Calculated properties

| Formula | Space group | System | Theory | Remark | Result |
|---|---|---|---|---|---|
| WC-type NbN | - | (11-20) face, 7.4 Å thick | DFT (PBEsol) | doubtful: it includes the strain energy of another functional's geometry | surface formation energy 3.16 J/m² |
| ScInO3 | R3c | - | DFT (r2SCAN) | - | lattice parameter a 5.425 angstrom; lattice parameter c 14.50 angstrom; D_calc 5.601 g cm⁻³; nearest-neighbor distance averaged over all atoms 2.084 angstrom; separation of the closest pair of atoms 2.072 angstrom |
| YScO3 | R32 | Cl atom occupying an O lattice site (site 1 of 2), 1 out of 18 | DFT (PBEsol) | - | ΔE_sub 4.15 eV |
| TiWO5 | Pmn2_1 | - | DFT (PBE) | - | lattice parameter a 3.802 angstrom; unit-cell edge length b 3.939 angstrom; lattice parameter c 12.66 angstrom; D_calc 5.462 g cm⁻³; nearest-neighbor distance averaged over all atoms 1.807 angstrom; separation of the closest pair of atoms 1.687 angstrom |